Simulation summary

We ran LDA on tetragonal Sr2Pt4Si3 (strontium platinum silicide) in No. 119 (under biaxial strain of -3% in the (100) plane, other dimensions fixed) and found that its DOS near EF (about ±0.2 eV) is 0.586 states/eV per atom. We ran WC on davemaoite (CaSiO3) in No. 221 (uniaxial [001] strain of -4.5%) and found that its reciprocal of the direction-averaged inverse hole effective mass is 0.871 m_e, its strain energy per atom is 18.98 meV atom⁻¹ and its longitudinal stress in uniaxial tension (+) or compression (−) is -15.60 GPa. We ran vdW-DF on monoclinic Sr2PbB3P3O15 in No. 5 (uniaxial [100] strain of +3%) and found that its computed energy band gap is 4.90 eV. When tetragonal Hf5MoIr4 intermetallic in No. 123 is calculated with vdW-DF-cx, the computed energy band gap is 0.00 eV. When tetragonal ordered Sr0.8Ca0.2O in No. 87 is calculated with MVS, the computed lowest direct band-gap energy E_dir is 4.061 eV. When ScYAsSb in R3m is calculated with HSE06, the computed energy band gap is 0.00 eV. When monoclinic Sc3Ni4Zn2 intermetallic in No. 12 is calculated with PET-OMat-S (machine-learned potential), the B0 is 105 GPa. When tetragonal NiIn5 intermetallic in No. 140 (-1.5% biaxial strain parallel to (001)) is calculated with r²SCAN, the strain perpendicular to the (001) plane is 1.852 %. We ran r²SCAN on orthorhombic SrTaNO2 in No. 26 (uniaxial [010] strain of -1%) and found that its conduction-band effective mass is 0.59 m_e. When tetragonal ordered Rb0.5K0.5CuC2 in No. 115 (external pressure of 2 GPa) is calculated with rSCAN, the atomic volume is 21.1 Å³ per atom. When tetragonal Pt3HgIn2 intermetallic in No. 123 (+3% biaxial strain parallel to (001)) is calculated with r²SCAN (remark: doubtful), the strain energy per atom is 2.307 meV atom⁻¹. When tetragonal SrMgPd2Hg intermetallic in No. 119 (using the SrMgPd2Zn cell parameters) is calculated with PBEsol, the B0 is 98 GPa. We ran PBEsol on FeCo2Ni in I-4m2 (-0.8% biaxial strain in the (001) plane) and found that its atomic volume is 10.5 Å³ per atom. When trigonal HfNbCS in No. 164 is calculated with MACE-MPA-0 (machine-learned potential), the formation energy is -1.10 eV/atom. When Mg3Hg4Se2Te5 in R3m is calculated with r²SCAN, the atomic volume is 32.6 Å³ per atom. We ran HSE06 on rhombohedral ordered Ga0.375Al0.625P0.125As0.875 in No. 160 (external pressure of 3 GPa) and found that its computed lowest direct band-gap energy E_dir is 2.295 eV.